An ordered monolayer of the alkyne C14H26 (R-C≡CH → RCC* + ½ H2, R = dodecyl) on W(110) (clean surface) (molecular coverage 3.54 nm⁻², 1 per periodic cell) was studied in optB88-vdW on rev-vdW-DF2 geometries (remark: this kind of calculation missed its lab check; such changes were mostly too negative; noisy by about 0.05 eV), where its change in work function on coating equals -0.98 eV.